Calculated properties

1. α-cristobalite SiO2(101) with 4.9 single silanols per nm², band of the Si-O stretch of O bonded to Ru and Si (one mode per cell) at the reacting site after the step O-Ru(C5H5)* + H2O + H2O → O-Ru(OH)* + CpH + H2O (earlier: RuCp2 binds at O-H and loses Cp as CpH), 1.6 nm² cell: r²SCAN+rVV10 (remark: not checked against measurements; the product may have lower forms) integrated IR absorption intensity per cell, polarised along the surface normal 240 km/mol